{"formula": "orthorhombic Ti5MoCuGe", "sg": "No. 25", "xc": "r²SCAN", "calculated density [g cm⁻³]": 6.35, "energy above the lowest-energy combination of other phases [meV per atom]": 82, "energy of cohesion [eV per atom]": 4.85, "electronic density of states at the Fermi level N(E_F) [per eV per atom]": 0.92}